First-principles data

When ordered Zn0.25Cd0.75Se (P-43m) is calculated with DFT (PBEsol), the hole mass (harmonic mean over directions) is 0.159 m_e, the shear modulus (Hill average) is 17.95 GPa, the Young's modulus (Hill average) is 48.56 GPa, the elastic constant C11 is 69.14 GPa and the elastic constant C12 is 47.93 GPa. We ran PBE+D3 on BeS2 (Cccm) and found that its hole mass (harmonic mean over directions) is 0.242 m_e. When ordered Mg0.5Zn0.5Se (P3m1) is calculated with DFT (PBEsol), the hole mass (harmonic mean over directions) is 0.387 m_e, the shear modulus (Hill average) is 18.19 GPa, the Young's modulus (Hill average) is 49.26 GPa, the elastic constant C11 is 82.02 GPa and the elastic constant C12 is 45.43 GPa. When ordered Hf0.5Ti0.5O2 (P-421m) (under uniaxial strain of +0.5% in the [100] direction) is calculated with rev-vdW-DF2, the hole mass (harmonic mean over directions) is 2.232 m_e, the energy relative to the unstrained cell is 0.107 meV/atom and the uniaxial stress, positive in tension is 0.653 GPa. When WMoS2Se2 (Cm) (+1.5% biaxial strain in the (100) plane, other dimensions held) is calculated with r2SCAN+rVV10, the hole mass (harmonic mean over directions) is 0.730 m_e. We ran rev-vdW-DF2 on PbGe3S4 (Pm) (on the lattice of PbGe3Se4) and found that its hole mass (harmonic mean over directions) is 1.018 m_e. We ran DFT (PBE) on Pb2ZrTiO6 (Imm2) (remark: doubtful: the cell's symmetry or starting geometry may have kept it from a lower structure) and found that its hole mass (harmonic mean over directions) is 0.502 m_e. When B12PbSn (P4/mmm) (at 6 GPa) is calculated with DFT (PBE) (remark: doubtful), the hole mass (harmonic mean over directions) is 0.407 m_e. When half-Heusler YNiSb is calculated with DFT (PBE) (remark: doubtful: the gap is so narrow that the bands may be inverted), the hole mass (harmonic mean over directions) is 0.240 m_e. We ran GLLB-SC on MgCdZnO3 (P3m1) (under uniaxial strain of -0.75% in the [1-100] direction) (remark: doubtful) and found that its hole mass (harmonic mean over directions) is 1.366 m_e. When Hf2ZrS6 (C2/m) (biaxially strained by +1% in the (001) plane) is calculated with GLLB-SC, the hole mass (harmonic mean over directions) is 0.734 m_e. When Be2AsI (P3m1) is calculated with r2SCAN+D3(BJ), the hole mass (harmonic mean over directions) is 0.423 m_e, the shear modulus (Hill average) is 21.51 GPa, the Young's modulus (Hill average) is 53.74 GPa, the elastic constant C11 is 131.9 GPa and the elastic constant C12 is 40.77 GPa. We ran PBE+D3(BJ) on Cd2ZnCl6 (C2/m) (remark: doubtful) and found that its hole mass (harmonic mean over directions) is 2.193 m_e. When Ge2In2O5 (P-3m1) is calculated with DFT (r2SCAN), the hole mass (harmonic mean over directions) is 1.239 m_e. We ran revPBE+D3(BJ) on GeSiO4 (Cmmm) (+1.6% uniaxial strain along [100], other dimensions held) and found that its hole mass (harmonic mean over directions) is 1.333 m_e, its energy relative to the unstrained cell is 3.576 meV/atom and its uniaxial stress, positive in tension is 8.283 GPa. We ran DFT (PBE) on VTaO4 (P21) and found that its hole mass (harmonic mean over directions) is 2.654 m_e. We ran r2SCAN+rVV10 on a two-dimensional (2D) nanosheet of PtZrS4 and found that its hole mass (harmonic mean over directions) is 1.160 m_e. We ran GLLB-SC on GaAl2N3 (Cm) and found that its hole mass (harmonic mean over directions) is 0.700 m_e. We ran PBE+D3(BJ) on Al2SeS (R3m) and found that its hole mass (harmonic mean over directions) is 0.509 m_e, its shear modulus (Hill average) is 19.59 GPa, its Young's modulus (Hill average) is 48.96 GPa, its elastic constant C11 is 102.7 GPa and its elastic constant C12 is 27.02 GPa. When LiNbO3-type ZnGeO3 is calculated with DFT (PBE), the hole mass (harmonic mean over directions) is 2.704 m_e. We ran DFT (LDA) on Sn3SiC4 (P-43m) (+0.8% biaxial strain in the (001) plane) and found that its hole mass (harmonic mean over directions) is 0.500 m_e, its energy relative to the unstrained cell is 1.477 meV/atom and its mean in-plane stress, positive in tension is 2.079 GPa. We ran DFT (PBE) on orthorhombic ZnSiN2 (Pna21) and found that its hole mass (harmonic mean over directions) is 1.176 m_e. We ran DFT (r2SCAN) on CaSnO3 (Pm-3m) (on the lattice of CaTiO3) (remark: doubtful) and found that its hole mass (harmonic mean over directions) is 0.965 m_e. We ran DFT (r2SCAN) on ordered CdSe0.25Te0.75 (Cm) (biaxially strained by +1.2% in the (100) plane) and found that its hole mass (harmonic mean over directions) is 0.224 m_e, its energy relative to the unstrained cell is 1.915 meV/atom and its mean in-plane stress, positive in tension is 0.870 GPa. We ran GFN1-xTB (tight binding) on PbSi5C6 (P3m1) and found that its hole mass (harmonic mean over directions) is 1.513 m_e, its shear modulus (Hill average) is 117.1 GPa, its Young's modulus (Hill average) is 289.8 GPa, its elastic constant C11 is 357.4 GPa and its elastic constant C12 is 113.9 GPa. When ordered Ge0.75Si0.25O2 (R-3) (under uniaxial strain of +1.6% in the [1-100] direction) is calculated with mBJ, the hole mass (harmonic mean over directions) is 1.505 m_e. When HfZrTi2O8 (C2/m) (-1% biaxial strain in the (100) plane) is calculated with DFT (PBEsol), the hole mass (harmonic mean over directions) is 2.180 m_e, the energy relative to the unstrained cell is 2.313 meV/atom and the mean in-plane stress, positive in tension is -3.047 GPa. When LaInSc2O6 (R3) is calculated with PW91 (remark: doubtful), the hole mass (harmonic mean over directions) is 2.959 m_e. We ran DFT (PBEsol) on LuScAl2O6 (I-42m) and found that its hole mass (harmonic mean over directions) is 1.094 m_e. We ran revTPSS on ScTaO4 (I41/a) and found that its hole mass (harmonic mean over directions) is 1.681 m_e. When MgCd2ZnSe4 (Imm2) is calculated with revPBE, the hole mass (harmonic mean over directions) is 0.289 m_e. We ran DFT (PBEsol) on cubic Cs3Sb (Fm-3m) (+2.4% uniaxial strain along [110], other dimensions held) (remark: doubtful) and found that its hole mass (harmonic mean over directions) is 0.660 m_e.